Computed values

- tetragonal HfZr4N4 (I4/m, tetragonal): r2SCAN G 123 GPa, E 311 GPa
- tetragonal MoFe6Sb4 (I4/mmm, tetragonal): r2SCAN G 21 GPa, E 59 GPa
- tetragonal RbPtGa6 (P4/mmm, tetragonal): r2SCAN G 27 GPa, E 71 GPa
- Ca2YAgHg2O6 (P21/m): r2SCAN G 18 GPa, E 50 GPa